Simulation summary

## an N vacancy with added H near the interface of SiO2 on the polar faces of GaN, 1.3 Å into the GaN from interface 1, the Ga face, (0001), of GaN against SiO2
HSE06 hybrid DFT results
remark: one site in one model; the defect moves or rebonds away from this site; includes a wider rearrangement of the stack; an unsure charge correction; its depth differs with its charge; not checked against measurements
binding energy (positive if bound) relative to interstitial H 4.8 Å into the GaN, Fermi level at mid-gap of GaN: 0.57 eV